Within r2SCAN+rVV10, the band of the bend of SiH bonded to three Si (2 modes per cell) at the reacting site after the step O-H* + O-HfCl3* → (O)2HfCl2* + HCl (earlier: HfCl4 binds at O-H and loses Cl as HCl) on OH/H-terminated Si(100)-(2×1) (one of each per dimer, all OH on the same side of the dimer row) (1.2 nm² per periodic cell) (remark: not checked against measurements; the product may have lower forms) is found to have an infrared intensity (per cell, field normal to the surface) of 0.9 km/mol.
Within GGA-PBEsol, the band of the Si-O stretch of OH bonded to Si (mixed with the bend of OH bonded to Si; the highest in wavenumber of 3 such; one mode per cell) at the reacting site after the step O-SiHCl2* + H2O → O-SiHCl(OH)* + HCl (earlier: SiHCl3 binds at O-H and loses Cl as HCl) on amorphous SiO2 with 4.1 OH per nm² (1.5 nm² cell) (remark: not checked against measurements; one small patch, and a learned potential made the glass; the product may have lower forms; rough, from few k-points) is found to have an infrared intensity (per cell, summed over both in-plane directions) of 110 km/mol.
Within rev-vdW-DF2, the band of the Ga-O stretch of OH bonded to Ga and Hf (one mode per cell) at the reacting site after the step O-H* + HfCl4 → O-HfCl3* + HCl on a-InGaZnO4 terminated by OH at an areal density of 6.9 nm⁻² (1.2 nm² per periodic cell) (remark: not checked against measurements; one small patch, and a learned potential made the glass; the product may have lower forms) is found to have an infrared intensity (per cell, field normal to the surface) of 18 km/mol.
The band of the N-H stretch of weakly hydrogen-bonded NH bonded to two Si (one mode per cell) at the reacting site after the step N-H* + MoCl5 → N-MoCl4* + HCl on β-Si3N4(0001) with 6.0 NH2 and 6.0 NH per nm² (1.5 nm² cell) was studied in rev-vdW-DF2 (remark: not checked against measurements; other bonds also changed, which the equation doesn't show; the product may have lower forms), where its infrared intensity (per cell, field normal to the surface) equals 22 km/mol.
The band of the symmetric W-C stretch of C bonded to O and W (one mode per cell) at the reacting site before the step W(CO)5* → W(CO)4* + CO* (earlier: W(CO)6 dissociates at its bond to CO) on adsorbate-free Ru(0001) (1.0 nm² per periodic cell) was studied in GGA-PBEsol (remark: not checked against measurements), where its infrared intensity (per cell, field normal to the surface) equals 4.6 km/mol.